At the RPA@r2SCAN level, infinite-layer CaFeO2 (P4/mmm, #123) shows a formation energy referenced to the Fm-3m phases of CaO and FeO of 116.4 meV/atom. According to rSCAN, Ca3FeO4 (Pm-3m, #221) (remark: doubtful: it includes the strain energy of another functional's geometry) has a formation energy referenced to the Fm-3m phases of CaO and FeO of 105.4 meV/atom.